DFT results

W$_3$MoP$_4$Br$_4$, ultrathin sheet | DFT-PBE (remark: doubtful: the cell and its end members may not have kept one structure) | enthalpy of mixing from the two-dimensional end members MoPBr and WPBr of the same structure type -2.733 meV/atom